Computed values

crystal, case, theory, remark, log10 of an upper bound on the high-pressure rate constant in s⁻¹ (200 °C), log10 of an upper bound on the high-pressure rate constant in s⁻¹ (300 °C), log10 of an upper bound on the high-pressure rate constant in s⁻¹ (400 °C)
gas-phase reaction InMe2(OiPr) → InMe2 + OiPr, -, a collision-limit estimate on r2SCAN-D4//PBE0-D3(BJ), not checked against measurements, -15.8, -9.6, -5.3
gas-phase reaction RuI3 → RuI2 + I, -, a collision-limit estimate on r2SCAN-D4//PBE0-D3(BJ), not checked against measurements; spin-orbit coupling is treated only roughly, -6.0, -2.3, 0.4
the gas-phase reaction AlMeCl2(SMe2) → AlMeCl2 + Me2S, -, a collision-limit estimate on PBE0-D3(BJ), not checked against measurements, 6.1, 8.1, 9.6
gas-phase reaction TeH(vinyl) → TeH + vinyl, -, a collision-limit estimate on PBE0-D3(BJ), not checked against measurements; spin-orbit coupling is treated only roughly, -10.7, -5.8, -2.4
gas-phase reaction HfCp2(OiPr)2 → HfCp2(OiPr) + OiPr, -, a collision-limit estimate on ωB97M(2)//PBE0-D3(BJ), not checked against measurements, -27.3, -19.0, -13.1
gas-phase reaction WCl4(OH)2 → WCl3(OH)2 + Cl, -, a collision-limit estimate on CCSD(T)//PBE0-D3(BJ), not checked against measurements, -6.4, -2.3, 0.7
gas-phase reaction AlBr2 → AlBr + Br, -, a collision-limit estimate on CCSD(T)//PBE0-D3(BJ), not checked against measurements, -9.6, -5.3, -2.3
the gas-phase reaction SeMe(CF3) → SeMe + CF3, -, a collision-limit estimate on r2SCAN-D4//PBE0-D3(BJ), not checked against measurements, -9.6, -4.7, -1.3
gas-phase reaction Ta(allyl)Cl4 → TaCl4 + allyl, -, a collision-limit estimate on PBE0-D3(BJ), not checked against measurements, 0.2, 3.5, 5.8
gas-phase reaction CoCp(CO)(PF3) → CoCp(CO) + PF3, -, a collision-limit estimate on ωB97M-V//PBE0-D3(BJ), "not checked against measurements; unsure, as CCSD(T) disagrees", 7.6, 9.7, 11.2
the gas-phase reaction AlCl(NH2)2 → AlCl(NH2) + NH2, -, a collision-limit estimate on CCSD(T)//PBE0-D3(BJ), not checked against measurements, -30.8, -22.2, -16.2
gas-phase reaction Bi(tBu)3 → Bi(tBu)2 + tBu, -, a collision-limit estimate on ωB97M(2)//PBE0-D3(BJ), not checked against measurements, 1.7, 5.0, 7.4
gas-phase reaction MoO2(acac)2 → MoO2(acac) + acac, acac: acetylacetonato, a collision-limit estimate on PBE0-D3(BJ), not checked against measurements, -11.6, -5.9, -1.9
the gas-phase reaction Fe(dmp)2 → Fe(dmp) + dmp, dmp: 3-dimethylaminopropyl, a collision-limit estimate on r2SCAN-D4//PBE0-D3(BJ), not checked against measurements; a ground state's spin is unsure, -11.3, -5.5, -1.5
gas-phase reaction GaMe2I → GaMeI + Me, -, a collision-limit estimate on ωB97M(2)//PBE0-D3(BJ), not checked against measurements, -16.2, -10.1, -5.9
gas-phase reaction NbCl5(thf) → NbCl5 + THF, thf: tetrahydrofuran, a collision-limit estimate on ωB97M-V//PBE0-D3(BJ), not checked against measurements, 8.3, 10.1, 11.3
gas-phase reaction BMe(OMe)2 → B(OMe)2 + Me, -, a collision-limit estimate on ωB97M-V//PBE0-D3(BJ), not checked against measurements, -31.5, -22.7, -16.6
gas-phase reaction [IrCl(PF3)2]2 → 2 IrCl(PF3)2, -, a collision-limit estimate on r2SCAN-D4//PBE0-D3(BJ), not checked against measurements, -1.0, 2.6, 5.1
gas-phase reaction AlMe2(SiH3) → AlMe(SiH3) + Me, -, a collision-limit estimate on ωB97M(2)//PBE0-D3(BJ), not checked against measurements, -20.0, -13.4, -8.7
gas-phase reaction [AlCl2(NEtMe)]2 → 2 AlCl2(NEtMe), -, a collision-limit estimate on ωB97M-V//PBE0-D3(BJ), not checked against measurements, -9.4, -4.1, -0.3
gas-phase reaction BeH2 → BeH + H, -, a collision-limit estimate on r2SCAN-D4//PBE0-D3(BJ), not checked against measurements, -24.4, -17.2, -12.2
the gas-phase reaction In(iPrCp) → In + iPrCp, -, a collision-limit estimate on r2SCAN-D4//PBE0-D3(BJ), not checked against measurements; spin-orbit coupling is treated only roughly, -15.2, -9.6, -5.7
gas-phase reaction Ag(dmamp) → Ag + dmamp, dmamp: 1-dimethylamino-2-methyl-2-propoxo, a collision-limit estimate on r2SCAN-D4//PBE0-D3(BJ), not checked against measurements, -3.4, 0.2, 2.7
gas-phase reaction CrO2(NEtMe)2 → CrO2(NEtMe) + NEtMe, -, a collision-limit estimate on PBE0-D3(BJ), not checked against measurements, -3.4, 0.8, 3.7
the gas-phase reaction SnCl4(py) → SnCl4 + pyridine, py: pyridine, a collision-limit estimate on PBE0-D3(BJ), not checked against measurements, 10.8, 12.1, 12.9
gas-phase reaction [AlCl2(OtBu)]2 → 2 AlCl2(OtBu), -, a collision-limit estimate on ωB97M-V//PBE0-D3(BJ), not checked against measurements, -13.4, -7.4, -3.2
gas-phase reaction AlMe2(OH) → AlMe2 + OH, -, a collision-limit estimate on ωB97M-V//PBE0-D3(BJ), not checked against measurements, -43.4, -32.8, -25.4
gas-phase reaction Pd(allyl)2 → Pd(allyl) + allyl, -, a collision-limit estimate on CCSD(T)//PBE0-D3(BJ), not checked against measurements; the program warned about an electronic state, -15.0, -8.8, -4.5
gas-phase reaction Lu(OEt)3 → Lu(OEt)2 + OEt, -, a collision-limit estimate on CCSD(T)//PBE0-D3(BJ), not checked against measurements, -31.4, -22.7, -16.6
gas-phase reaction GeCl2(NCMe) → GeCl2 + MeCN, NCMe: acetonitrile, a collision-limit estimate on ωB97M(2)//PBE0-D3(BJ), not checked against measurements, 11.5, 12.4, 13.0
gas-phase reaction Ti(NMe2)3(OCH2CF3) → Ti(NMe2)3 + OCH2CF3, -, a collision-limit estimate on ωB97M(2)//PBE0-D3(BJ), not checked against measurements, -31.8, -22.7, -16.3
gas-phase reaction BBr → B + Br, -, a collision-limit estimate on CCSD(T)//PBE0-D3(BJ), not checked against measurements, -30.9, -22.8, -17.1